Relaxed structures from a DFT study of Cd on Ga's site at the Ga core of the 30° Shockley partial in GaSb (F-43m)

They can include metastable forms and reference structures, such as a clean host or a free molecule. Learned potentials proposed many of the starting structures, and made any amorphous part.

The defect in the dipole's cell (CdGa287Sb288, charge +1), relaxed in r2SCAN:
576
Lattice="23.1983 -21.2788 1.0439 21.9976 21.2788 -0.9209 0 0 17.3492" pbc="T T T"
Sb 13.517 10.178 -0.39
Ga 16.043 11.058 -0.252
Ga 31.075 11.064 -0.304
Sb 18.606 6.633 -0.196
Sb 26.131 6.625 -0.155
Ga 21.114 7.513 -0.159
Ga 28.621 7.513 -0.215
Sb 21.084 10.167 -0.177
Sb 28.591 10.162 -0.222
Ga 23.589 11.049 -0.17
Sb 16.061 13.72 -0.23
Ga 26.089 14.589 -0.165
Sb 23.71 3.083 -0.068
Ga 18.674 3.982 -0.122
Ga 26.199 3.973 -0.096
Sb 23.59 13.704 -0.136
Ga 18.582 14.6 -0.148
Sb 26.121 17.244 -0.089
Sb 18.64 17.261 -0.061
Ga 21.165 18.147 -0.033
Sb 21.353 -0.45 0.083
Ga 16.462 0.449 0.062
Ga 23.845 0.432 0.071
Sb 14.019 -0.482 0.151
Ga 14.038 -3.143 0.304
Ga 29.068 -3.109 0.271
Sb 34.096 -3.934 0.373
Ga 11.609 -6.822 0.499
Ga 34.167 -6.593 0.517
Sb 11.628 -4.211 0.507
Sb 9.08 -7.583 0.644
Ga 6.607 -3.13 0.77
Cd 36.718 -3.155 0.876
Sb 6.647 -0.454 0.93
Ga 4.209 0.478 1.041
Sb 44.574 -0.462 1.184
Ga 42.093 0.442 1.246
Sb 37.129 -0.402 1.277
Sb 4.566 3.118 1.3
Ga 7.123 3.985 1.372
Sb 7.18 6.645 1.476
Ga 37.384 4.109 1.568
Sb 37.373 6.738 1.637
Ga 34.888 0.766 1.741
Ga 9.718 7.494 1.692
Ga 12.256 11.102 1.749
Sb 12.361 3.043 1.83
Sb 34.862 3.35 1.797
Ga 32.366 7.559 1.815
Sb 32.347 10.2 1.838
Ga 14.868 3.975 1.95
Sb 14.813 6.633 1.862
Sb 29.887 6.648 1.947
Sb 17.311 10.171 1.93
Sb 10.366 -0.673 2.001
Ga 29.932 3.998 1.992
Sb 22.374 6.625 2.018
Ga 17.331 7.514 1.956
Ga 24.872 7.508 2.01
Sb 24.841 10.159 1.995
Ga 27.337 11.041 1.954
Ga 19.824 11.053 1.988
Sb 19.838 13.711 2.02
Sb 27.331 13.69 1.983
Ga 22.347 14.595 2.043
Sb 19.945 3.089 2.07
Sb 27.462 3.084 2.078
Ga 22.444 3.973 2.084
Sb 22.401 17.252 2.126
Ga 24.907 18.149 2.106
Sb 25.156 -0.454 2.233
Sb 32.63 -0.448 2.222
Ga 20.101 0.442 2.247
Ga 27.654 0.434 2.199
Ga 22.77 -17.265 2.341
Sb 17.614 -0.449 2.29
Ga 12.735 0.437 2.263
Sb 20.264 -18.166 2.368
Sb 22.836 -14.609 2.424
Ga 25.348 -13.726 2.437
Ga 22.837 -6.637 2.44
Sb 22.773 -3.984 2.374
Ga 17.756 -3.101 2.396
Ga 25.275 -3.107 2.381
Ga 17.874 -13.682 2.481
Sb 25.37 -11.067 2.471
Sb 17.862 -11.038 2.514
Ga 20.362 -10.164 2.469
Ga 27.886 -10.191 2.519
Sb 20.334 -7.514 2.454
Sb 27.879 -7.529 2.496
Ga 15.316 -6.657 2.533
Sb 15.275 -4.005 2.481
Sb 30.338 -3.98 2.497
Ga 32.867 -3.122 2.526
Ga 30.399 -6.65 2.573
Ga 10.336 -3.261 2.612
Sb 32.943 -11.106 2.684
Ga 12.85 -10.211 2.658
Sb 12.835 -7.572 2.692
Sb 35.477 -7.496 2.725
Ga 7.824 -6.711 2.826
Sb 7.842 -4.07 2.883
Ga 38.024 -6.665 2.999
Ga 8.107 0.451 2.99
Sb 38.107 -4.023 3.116
Ga 40.608 -3.147 3.191
Sb 3.046 -0.462 3.214
Ga 0.573 0.453 3.276
Sb 40.801 -0.464 3.391
Ga 38.362 0.559 3.443
Sb 8.433 3.065 3.526
Sb 38.548 3.192 3.732
Ga 36.128 7.57 3.838
Ga 11 3.879 3.922
Sb 10.996 6.569 3.893
Sb 13.518 10.175 3.946
Ga 33.575 4.128 3.999
Sb 33.615 6.751 3.992
Ga 13.515 7.497 4.004
Ga 31.091 11.062 4.023
Sb 18.6 6.625 4.141
Ga 28.627 7.523 4.121
Sb 28.598 10.172 4.112
Ga 16.047 11.037 4.097
Sb 16.068 13.696 4.124
Sb 16.154 3.088 4.162
Sb 31.162 3.126 4.184
Ga 18.668 3.971 4.217
Ga 26.201 3.975 4.238
Sb 26.138 6.627 4.176
Ga 21.109 7.509 4.178
Sb 21.087 10.164 4.157
Ga 23.592 11.049 4.166
Sb 23.604 13.706 4.197
Ga 18.584 14.592 4.194
Ga 26.106 14.595 4.169
Sb 26.158 17.253 4.243
Sb 23.714 3.085 4.262
Sb 18.668 17.254 4.297
Ga 21.177 18.148 4.319
Sb 21.399 -0.453 4.401
Sb 28.877 -0.463 4.416
Ga 16.296 0.445 4.429
Ga 23.883 0.436 4.382
Ga 31.344 0.485 4.363
Sb 24 -18.163 4.502
Ga 26.523 -17.263 4.52
Ga 21.51 -3.104 4.532
Sb 13.795 -0.476 4.543
Ga 19.06 -17.239 4.56
Sb 19.094 -14.588 4.638
Sb 26.596 -14.608 4.61
Ga 21.597 -13.709 4.602
Sb 21.605 -11.055 4.636
Ga 24.113 -10.178 4.636
Sb 24.093 -7.523 4.62
Ga 26.604 -6.651 4.649
Ga 19.078 -6.642 4.625
Sb 19.019 -3.991 4.562
Sb 26.537 -3.993 4.579
Ga 14.011 -3.124 4.643
Ga 29.046 -3.119 4.629
Ga 29.12 -13.731 4.678
Sb 29.155 -11.068 4.702
Ga 16.609 -10.176 4.697
Sb 16.583 -7.529 4.688
Sb 14.119 -11.078 4.791
Ga 31.682 -10.193 4.825
Sb 31.693 -7.515 4.771
Ga 11.547 -6.646 4.845
Sb 34.243 -3.913 4.774
Ga 34.219 -6.602 4.87
Sb 11.524 -3.978 4.857
Sb 9.073 -7.571 4.976
Ga 6.669 -3.144 5.1
Ga 36.816 -3.15 5.237
Sb 6.913 -0.479 5.207
Ga 4.412 0.451 5.331
Sb 44.488 -0.458 5.534
Sb 37.104 -0.468 5.581
Ga 42.005 0.455 5.6
Sb 4.596 3.108 5.625
Ga 7.138 3.978 5.689
Sb 7.192 6.641 5.801
Ga 37.372 4.111 5.943
Sb 37.364 6.737 6.002
Ga 9.725 7.493 6.022
Ga 34.854 0.709 6.103
Ga 12.26 11.085 6.091
Sb 12.324 3.023 6.187
Sb 34.865 3.304 6.156
Sb 14.801 6.614 6.204
Ga 32.352 7.576 6.185
Sb 32.341 10.212 6.181
Ga 14.85 3.949 6.294
Sb 29.876 6.654 6.29
Ga 17.325 7.492 6.297
Ga 24.876 7.504 6.344
Sb 17.316 10.15 6.27
Sb 24.842 10.155 6.329
Ga 19.828 11.042 6.324
Ga 27.337 11.035 6.292
Sb 27.328 13.683 6.325
Sb 19.952 3.086 6.403
Sb 27.444 3.087 6.42
Ga 22.448 3.971 6.419
Ga 29.91 4.006 6.356
Sb 22.378 6.623 6.351
Sb 19.848 13.701 6.353
Ga 22.357 14.591 6.374
Ga 24.928 18.156 6.433
Ga 20.128 0.439 6.542
Sb 22.426 17.249 6.458
Sb 17.647 -0.455 6.56
Sb 25.11 -0.46 6.58
Sb 32.589 -0.463 6.585
Ga 27.591 0.435 6.558
Sb 20.252 -18.162 6.716
Ga 22.764 -17.263 6.682
Sb 22.762 -3.989 6.718
Ga 17.756 -3.106 6.718
Ga 25.261 -3.112 6.726
Sb 22.829 -14.607 6.764
Ga 17.869 -13.689 6.827
Ga 25.341 -13.719 6.777
Sb 25.369 -11.063 6.809
Ga 20.357 -10.169 6.811
Sb 20.327 -7.518 6.799
Sb 27.88 -7.528 6.834
Ga 22.829 -6.642 6.782
Sb 15.275 -4.01 6.799
Sb 30.36 -3.987 6.828
Ga 12.572 0.42 6.763
Sb 17.857 -11.044 6.859
Ga 27.887 -10.189 6.86
Ga 15.321 -6.661 6.858
Ga 30.401 -6.654 6.916
Ga 32.896 -3.124 6.894
Sb 32.944 -11.106 7.021
Ga 12.849 -10.216 6.96
Sb 12.838 -7.578 6.955
Sb 35.475 -7.514 7.084
Ga 10.309 -3.257 7.136
Ga 7.82 -6.724 7.169
Ga 38.005 -6.66 7.319
Sb 7.822 -4.085 7.255
Sb 38.044 -3.988 7.441
Ga 40.59 -3.125 7.502
Sb 3.094 -0.452 7.469
Ga 0.614 0.456 7.545
Ga 7.94 0.479 7.492
Sb 10.292 -0.666 7.749
Sb 40.732 -0.452 7.758
Ga 38.242 0.492 7.891
Sb 8.396 3.089 7.881
Sb 38.517 3.146 8.089
Sb 10.987 6.576 8.234
Ga 36.106 7.592 8.195
Ga 10.98 3.892 8.271
Sb 33.612 6.716 8.333
Ga 13.513 7.494 8.343
Sb 13.519 10.171 8.287
Ga 33.594 4.077 8.383
Ga 16.046 11.043 8.419
Ga 31.074 11.066 8.362
Sb 16.072 13.709 8.441
Sb 16.174 3.083 8.498
Sb 31.154 3.126 8.523
Sb 18.613 6.621 8.476
Sb 26.128 6.624 8.518
Ga 21.118 7.507 8.514
Ga 28.617 7.515 8.469
Sb 21.091 10.161 8.495
Sb 28.59 10.163 8.453
Ga 23.595 11.043 8.503
Sb 23.598 13.699 8.535
Ga 18.595 14.59 8.52
Ga 26.096 14.587 8.507
Sb 23.705 3.083 8.605
Ga 18.678 3.972 8.551
Ga 26.193 3.973 8.587
Sb 26.133 17.242 8.582
Sb 18.662 17.251 8.605
Ga 21.184 18.151 8.635
Sb 21.348 -0.452 8.749
Sb 28.844 -0.465 8.739
Ga 16.466 0.448 8.736
Ga 23.838 0.432 8.732
Ga 31.298 0.484 8.707
Sb 24.012 -18.163 8.83
Ga 26.534 -17.266 8.844
Sb 14.022 -0.483 8.825
Ga 19.03 -17.26 8.906
Sb 26.601 -14.61 8.937
Ga 21.586 -13.721 8.943
Sb 18.999 -3.986 8.901
Sb 26.543 -3.997 8.91
Ga 21.49 -3.102 8.869
Sb 19.082 -14.604 8.982
Ga 29.128 -13.742 9.009
Sb 21.602 -11.065 8.974
Sb 29.157 -11.076 9.038
Ga 16.596 -10.174 9.037
Ga 24.11 -10.184 8.975
Sb 16.567 -7.525 9.029
Sb 24.092 -7.529 8.956
Ga 26.602 -6.654 8.986
Ga 19.062 -6.639 8.965
Ga 14.038 -3.144 8.978
Ga 29.055 -3.117 8.961
Sb 14.094 -11.044 9.135
Sb 31.69 -7.519 9.116
Sb 34.231 -3.909 9.144
Ga 31.682 -10.197 9.164
Ga 11.609 -6.823 9.172
Ga 34.213 -6.597 9.22
Sb 11.628 -4.211 9.181
Sb 9.079 -7.582 9.312
Ga 6.616 -3.13 9.441
Ga 36.78 -3.048 9.591
Sb 6.65 -0.454 9.598
Ga 4.213 0.479 9.706
Sb 44.574 -0.458 9.833
Ga 42.093 0.448 9.896
Sb 36.917 -0.394 10.047
Sb 4.57 3.119 9.972
Ga 7.125 3.985 10.045
Sb 7.182 6.645 10.151
Ga 37.316 4.07 10.297
Sb 37.356 6.706 10.332
Ga 9.719 7.491 10.366
Ga 12.26 11.082 10.43
Sb 12.362 3.041 10.505
Sb 34.834 3.228 10.525
Sb 14.815 6.628 10.537
Ga 32.344 7.592 10.503
Sb 32.337 10.224 10.512
Ga 14.87 3.971 10.624
Sb 29.878 6.646 10.629
Ga 17.336 7.5 10.624
Sb 17.321 10.153 10.593
Ga 27.338 11.042 10.631
Sb 10.366 -0.673 10.676
Sb 19.946 3.087 10.748
Ga 29.928 3.994 10.716
Sb 22.375 6.623 10.695
Ga 24.874 7.506 10.688
Sb 24.842 10.158 10.671
Ga 19.831 11.046 10.658
Sb 19.848 13.703 10.689
Sb 27.331 13.691 10.659
Ga 22.356 14.591 10.711
Sb 27.452 3.088 10.76
Ga 22.445 3.971 10.763
Sb 22.419 17.248 10.789
Ga 24.92 18.149 10.774
Sb 25.109 -0.46 10.909
Sb 32.511 -0.45 10.874
Ga 12.737 0.436 10.937
Ga 20.108 0.441 10.924
Ga 27.587 0.436 10.892
Sb 20.264 -18.167 11.046
Ga 22.77 -17.266 11.013
Sb 22.758 -3.992 11.045
Sb 17.619 -0.448 10.966
Sb 22.834 -14.612 11.098
Ga 25.346 -13.729 11.111
Sb 25.368 -11.071 11.145
Ga 20.353 -10.174 11.144
Sb 20.326 -7.523 11.129
Ga 22.826 -6.644 11.115
Ga 17.755 -3.1 11.071
Ga 25.255 -3.113 11.052
Ga 17.852 -13.699 11.165
Sb 17.853 -11.052 11.192
Ga 27.883 -10.196 11.194
Sb 27.873 -7.536 11.17
Ga 15.315 -6.654 11.209
Sb 15.274 -4.002 11.156
Sb 30.342 -3.994 11.166
Ga 32.855 -3.08 11.233
Ga 12.845 -10.203 11.337
Ga 30.389 -6.655 11.256
Ga 10.338 -3.261 11.287
Ga 34.806 0.706 11.34
Sb 32.943 -11.108 11.362
Sb 12.834 -7.565 11.367
Sb 35.481 -7.517 11.421
Ga 7.824 -6.71 11.498
Ga 38.016 -6.67 11.643
Sb 7.843 -4.069 11.559
Sb 38.072 -4.005 11.708
Ga 8.104 0.45 11.664
Ga 40.621 -3.136 11.827
Sb 3.05 -0.461 11.876
Ga 0.579 0.454 11.933
Sb 40.881 -0.476 12.054
Ga 38.416 0.396 12.144
Sb 8.432 3.063 12.201
Sb 38.544 3.088 12.394
Ga 36.109 7.58 12.515
Ga 10.999 3.877 12.596
Sb 10.996 6.565 12.568
Sb 13.519 10.166 12.626
Ga 33.622 4.178 12.682
Sb 33.592 6.785 12.664
Ga 13.516 7.49 12.679
Ga 16.051 11.026 12.744
Ga 31.084 11.075 12.701
Sb 16.154 3.089 12.838
Sb 18.601 6.626 12.818
Ga 28.625 7.526 12.802
Sb 21.086 10.166 12.835
Sb 28.595 10.175 12.791
Ga 23.592 11.05 12.842
Sb 16.079 13.679 12.761
Ga 26.105 14.597 12.845
Sb 23.713 3.086 12.944
Sb 31.208 3.094 12.852
Ga 18.669 3.972 12.895
Ga 26.2 3.974 12.922
Sb 26.137 6.628 12.857
Ga 21.11 7.509 12.854
Sb 23.602 13.708 12.874
Ga 18.59 14.584 12.859
Sb 18.674 17.243 12.939
Sb 26.155 17.255 12.92
Ga 31.273 0.415 13.045
Ga 21.182 18.143 12.968
Sb 21.396 -0.452 13.086
Sb 28.806 -0.462 13.092
Ga 16.3 0.446 13.104
Ga 23.879 0.436 13.076
Sb 24.003 -18.163 13.172
Ga 19.027 -17.265 13.234
Ga 26.525 -17.264 13.192
Sb 19.019 -3.989 13.237
Sb 26.518 -4.004 13.239
Ga 21.51 -3.103 13.209
Sb 13.797 -0.474 13.219
Sb 19.087 -14.609 13.311
Sb 26.597 -14.608 13.283
Ga 21.588 -13.722 13.275
Sb 21.599 -11.066 13.309
Ga 24.105 -10.187 13.309
Sb 24.083 -7.532 13.292
Ga 26.592 -6.66 13.321
Ga 19.078 -6.64 13.3
Ga 14.012 -3.121 13.319
Ga 29.013 -3.113 13.28
Ga 29.121 -13.731 13.352
Sb 29.156 -11.067 13.376
Ga 16.608 -10.172 13.371
Sb 16.584 -7.525 13.362
Sb 31.698 -7.513 13.446
Sb 14.119 -11.07 13.466
Ga 31.683 -10.19 13.502
Ga 11.545 -6.64 13.521
Ga 34.22 -6.578 13.549
Sb 11.524 -3.973 13.535
Sb 34.247 -3.889 13.455
Sb 9.069 -7.561 13.653
Ga 6.667 -3.146 13.777
Ga 36.846 -3.12 13.884
Sb 6.907 -0.479 13.882
Ga 34.908 0.685 13.868
Ga 4.404 0.449 14.006
Sb 44.53 -0.467 14.201
Sb 37.199 -0.483 14.327
Ga 42.064 0.447 14.27
Sb 4.592 3.106 14.301
Ga 7.136 3.975 14.364
Sb 7.19 6.638 14.476
Ga 37.35 4.09 14.566
Sb 37.368 6.721 14.653
Ga 9.724 7.491 14.695
Sb 34.89 3.197 14.754
Ga 32.342 7.602 14.849
Ga 12.256 11.095 14.762
Sb 12.323 3.023 14.862
Sb 14.8 6.615 14.882
Sb 17.308 10.163 14.941
Sb 32.337 10.232 14.859
Ga 14.849 3.95 14.97
Ga 29.936 3.992 14.992
Sb 22.376 6.626 15.031
Sb 29.88 6.646 14.962
Ga 17.322 7.504 14.97
Ga 24.874 7.507 15.022
Sb 24.839 10.158 15.008
Ga 19.823 11.048 14.999
Ga 27.335 11.039 14.969
Sb 19.84 13.706 15.032
Sb 27.324 13.687 15.004
Ga 22.35 14.594 15.049
Sb 32.756 -0.398 15.126
Sb 19.95 3.09 15.083
Sb 27.46 3.087 15.097
Ga 22.447 3.973 15.098
Sb 22.409 17.252 15.131
Ga 24.914 18.155 15.108
Sb 17.648 -0.453 15.24
Ga 20.128 0.443 15.226
Sb 25.115 -0.457 15.276
Ga 27.598 0.436 15.257
Sb 20.261 -18.165 15.38
Ga 22.766 -17.263 15.352
Sb 22.832 -14.608 15.436
Ga 25.342 -13.72 15.45
Sb 22.767 -3.988 15.393
Ga 17.759 -3.104 15.395
Ga 25.267 -3.11 15.398
Ga 12.57 0.42 15.438
Ga 17.864 -13.692 15.492
Sb 25.367 -11.064 15.481
Sb 17.859 -11.045 15.53
Ga 20.358 -10.169 15.484
Ga 27.883 -10.189 15.532
Sb 20.329 -7.518 15.473
Sb 27.877 -7.529 15.503
Ga 15.322 -6.657 15.533
Ga 22.831 -6.641 15.457
Sb 15.278 -4.006 15.475
Sb 30.326 -3.979 15.462
Ga 32.823 -3.054 15.511
Ga 12.848 -10.207 15.631
Sb 12.839 -7.571 15.63
Ga 30.393 -6.645 15.58
Sb 32.944 -11.11 15.696
Sb 35.48 -7.508 15.754
Ga 10.307 -3.256 15.814
Ga 7.817 -6.723 15.85
Sb 7.818 -4.084 15.935
Ga 38.032 -6.685 15.952
Sb 38.1 -4.058 16.004
Ga 40.599 -3.151 16.143
Sb 3.093 -0.453 16.153
Ga 0.613 0.452 16.234
Ga 7.934 0.478 16.169
Sb 10.289 -0.665 16.424
Sb 40.825 -0.476 16.423
Ga 38.39 0.526 16.497
Sb 8.393 3.088 16.557
Sb 38.553 3.174 16.707
Ga 36.118 7.597 16.838
Ga 10.977 3.892 16.946
Ga 33.623 4.078 16.925
Sb 10.986 6.577 16.909
Sb 33.626 6.717 16.971
Ga 13.51 7.501 17.018
Sb 16.172 3.086 17.174
Sb 31.189 3.124 17.173
Ga 31.446 0.482 17.285
Sb 28.949 -0.452 17.401
Sb 24.007 -18.166 17.505
Ga 26.529 -17.271 17.52
Ga 21.499 -3.1 17.547
Ga 19.054 -17.24 17.569
Sb 19.097 -14.589 17.647
Sb 26.596 -14.616 17.612
Ga 21.598 -13.709 17.614
Sb 21.611 -11.055 17.647
Ga 24.117 -10.176 17.649
Sb 24.1 -7.521 17.63
Ga 19.067 -6.636 17.639
Sb 19.006 -3.983 17.577
Sb 26.555 -3.986 17.584
Ga 29.121 -13.751 17.683
Sb 29.145 -11.088 17.711
Ga 16.601 -10.17 17.706
Sb 16.571 -7.522 17.702
Ga 26.611 -6.645 17.658
Sb 14.099 -11.04 17.8
Ga 31.665 -10.213 17.836
Sb 31.668 -7.545 17.777
